First-principles data

Within LDA, a neutral Na vacancy (14-fold site) in NaPt3B (P6/mmm) (30-atom cell, from the pure elements) (remark: doubtful: it includes the strain energy of another functional's geometry) is found to have a ΔE_f of 2.14 eV. Neutral antisite Mn on the P sublattice in MnNiP2S6 (No. 5) (30-atom host supercell, chemical potentials taken from the elemental phases) was studied in PET-OMat-S (machine-learned potential) (remark: doubtful: it includes the strain energy of another functional's geometry), where its ΔE_f equals -0.12 eV. Neutral H at an interstitial site in calcite-type gallium borate (40-atom host supercell, chemical potentials taken from the elemental phases) was studied in PBE (remark: doubtful: it includes the strain energy of another functional's geometry), where its ΔE_f equals 3.38 eV. Within PBE, neutral antisite Nb on the Ta sublattice (6-fold site) in HfTa2NbC3 (No. 160) (28-atom host supercell, chemical potentials taken from the elemental phases) is found to have a ΔE_f of 0.11 eV. The neutral Hf self-interstitial in HZO (No. 7) (24-atom host supercell, chemical potentials taken from the elemental phases) was studied in SevenNet-l3i5 (machine-learned potential), where its ΔE_f equals 4.52 eV. A neutral missing Zn atom (site 5 of 6) in Zn6S2Se3Te (No. 156) (36-atom host supercell, chemical potentials taken from the elemental phases) was studied in PBEsol, where its ΔE_f equals 1.55 eV. A neutral missing Mo atom (site 3 of 3) in Mo3ReS8 (No. 25) (24-atom host supercell, chemical potentials taken from the elemental phases) was studied in TPSS (remark: doubtful: it includes the strain energy of another functional's geometry), where its ΔE_f equals 6.44 eV. Within LDA, neutral antisite Si on the Ge sublattice (next to 4 Ge) in Ge2Si (No. 31) (supercell of 24 atoms, under germanium-rich conditions) (remark: doubtful: it includes the strain energy of another functional's geometry) is found to have a ΔE_f of -0.04 eV. Neutral antisite Mg on the Si sublattice in Mg4SiGe (No. 123) (24-atom host supercell, chemical potentials taken from the elemental phases) was studied in PBEsol+D3(BJ) (remark: doubtful: it includes the strain energy of another functional's geometry), where its ΔE_f equals 2.15 eV. A neutral N vacancy in HfZrN2 (I41/amd) (32-atom cell, from the pure elements) was studied in r²SCAN (remark: doubtful: it includes the strain energy of another functional's geometry), where its ΔE_f equals 3.58 eV. A neutral missing C atom (site 2 of 3) in SiC7 (No. 111) (in-plane strain: -1% biaxial, plane: (001), cell size: 32 atoms, μ_C at the C-rich limit) was studied in PET-OMat-S (machine-learned potential), where its ΔE_f equals 3.25 eV. Neutral antisite Se on the W sublattice in WMoSe2Te2 (No. 187) (24-atom host supercell, chemical potentials taken from the elemental phases) was studied in rev-vdW-DF2, where its ΔE_f equals 2.01 eV. Within PBE+D3(BJ), a neutral Mg-on-Zn antisite in Mg2AgZn (Fm-3m) (32-atom cell, from the pure elements) (remark: doubtful: it includes the strain energy of another functional's geometry) is found to have a ΔE_f of 0.09 eV. Within MACE-MPA-0 (machine-learned potential), the neutral N self-interstitial in Ti2HfCN2 (No. 164) (24-atom host supercell, chemical potentials taken from the elemental phases) is found to have a ΔE_f of 2.18 eV. Neutral antisite S on the W sublattice in VWS4 (No. 187) (24-atom host supercell, chemical potentials taken from the elemental phases) was studied in PET-OMat-S (machine-learned potential) (remark: doubtful: it includes the strain energy of another functional's geometry), where its ΔE_f equals 5.97 eV. A neutral missing P atom (site 2 of 2) in In2PAs (No. 160) (32-atom host supercell, chemical potentials taken from the elemental phases) was studied in MACE-MPA-0 (machine-learned potential), where its ΔE_f equals 1.85 eV.